single Cu adatom on Ru(0001) with 0.25 ML Sn substituted into the top layer; transition-state theory on RPBE with PBEsol's prefactor (remark: not checked against measurements; the added element's arrangement is assumed); jump rate per path along the easiest diffusion direction at 25 °C: 4200 s⁻¹; jump rate per path along the easiest diffusion direction at 100 °C: 230000 s⁻¹; jump rate per path along the easiest diffusion direction at 250 °C: 2.3e+07 s⁻¹; jump rate per path along the easiest diffusion direction at 400 °C: 2.9e+08 s⁻¹
adsorbed Ir monomer on Rh(111) stretched biaxially by 1.5%; transition-state theory on PBEsol (remark: not checked against measurements; functionals disagree on its spin); jump rate per path along the easiest diffusion direction at 25 °C: 1e+07 s⁻¹; jump rate per path along the easiest diffusion direction at 100 °C: 1.3e+08 s⁻¹; jump rate per path along the easiest diffusion direction at 250 °C: 2.2e+09 s⁻¹; jump rate per path along the easiest diffusion direction at 400 °C: 1.1e+10 s⁻¹